First-principles data

compound & space group & functional & remark & energy of formation [eV/atom] \\
\hline
Al₅CuMo₂ & No. 123 & DFT (PBEsol) & - & -0.27 \\
Ta3Al2 & P4/mbm & MS0 & doubtful: it includes the strain energy of another functional's geometry & -0.18 \\
Ag₂AcBS₄ & No. 23 & SevenNet-0 (machine-learned potential) & - & -0.87 \\
Ru₂Re & No. 194 & PET-OMat-S (machine-learned potential) & - & -0.05 \\
Mo3WS4Se4 & P1 & rev-vdW-DF2 & doubtful: it includes the strain energy of another functional's geometry & -0.82 \\
Sc₂SiGeO₇ & No. 8 & optB86b-vdW & doubtful: it includes the strain energy of another functional's geometry & -3.05 \\
AlGa₃Ca & No. 107 & hybrid DFT (HSE06) & doubtful: it includes the strain energy of another functional's geometry & -0.34 \\
AgC₂SeSO₆F₆ & No. 1 & DFT (r2SCAN) & doubtful: it includes the strain energy of another functional's geometry & -1.18 \\